DFT results

When a film of cubic Mg$_{3}$NF$_{3}$(100) on cubic BaSnO$_{3}$(100) is calculated with r2SCAN+rVV10, the work of interfacial separation is 3.21 J/m², the minimum interfacial distance is 2.08 Å and the interface dipole (ID) is -0.625 eV. We ran r2SCAN+rVV10 on a film of tetragonal TaTe$_{4}$(100) on rhombohedral SrZrN$_{2}$(10-14) (remark: this method failed a lab check: work of separation) and found that its work of interfacial separation is 0.571 J/m².